Simulation summary

Au3TiTe4 (P2/m); r2SCAN+rVV10 (remark: the magnetic order is undecided); magnetic moment per atom 0.08 μB/atom
ordered InAs₀.₂₅P₀.₇₅ (I4̄2m); r2SCAN; magnetic moment per atom 0.00 μB/atom
InAlS₃ (P6₁); r2SCAN; magnetic moment per atom 0.00 μB/atom
gallium(III) arsenate (GaAsO₄) (Cmmm); r2SCANh; magnetic moment per atom 0.00 μB/atom